Computed values

LaGaTe2 [R-3m] | r²SCAN+rVV10 | magnetic moment 0.0 μB per atom
Y2Ni3Zn [R-3m] | DFT-r2SCAN | magnetic moment 0.0 μB per atom
monazite-type CaSeO4 [P21/c] | DFT-r2SCAN | magnetic moment 0.0 μB per atom
monoclinic Mo9O26 [P2/c] | r²SCANh | magnetic moment 0.0 μB per atom